Computed values

## SnLi2Na4O5 in I4mm
HSE06 results
calculated band gap: 4.02 eV

## Ga2Pd in Fm-3m
r2SCAN results
absorption of a small sphere in water (400 to 700 nm): 21 μm²/μm³
absorption of a small sphere in water (700 to 1350 nm): 1.7 μm²/μm³

## Sc2AsSe in P4/mmm
r2SCAN results
states at the Fermi level: 0.38 per eV per atom

## SnNiAs in Pmn21
r2SCAN results
formation energy: -0.20 eV per atom

## LiSr2BeB3O8 in P21/c
r²SCAN shifted to the HSE06 gap results
refractive index at 589 nm (at 34° from c): 1.62
refractive index at 589 nm (along b): 1.63
refractive index at 589 nm (at 18° from a): 1.66

## Cu3ZrSi2 in C2/m
r2SCAN results
absorption of a small sphere in water (400 to 700 nm): 13 μm²/μm³
absorption of a small sphere in water (700 to 1350 nm): 6.1 μm²/μm³

## UGaNaCl6 in P-31c
r²SCAN+U results
formation energy: -1.79 eV per atom

## LaAs2 in Cc
HSE06 results
calculated least direct gap: 1.34 eV
calculated band gap with spin-orbit coupling: 1.04 eV